First-principles data

When the gas-phase reaction PH2(SH) → PH2 + SH is calculated with PBE0-D3(BJ), the R(P-S_LG) in the reactant, LG = leaving group is 2.118 Å, the Σ(Wiberg-Mayer bond orders) to the leaving ligand is 1.02, the inverse compliance constant of the breaking bond is 235 N/m, the q_Bader(LG), reactant (LG = leaving group) is -0.36 e and the electronic dissociation energy with fragments kept at their geometries in the reactant is 293 kJ/mol.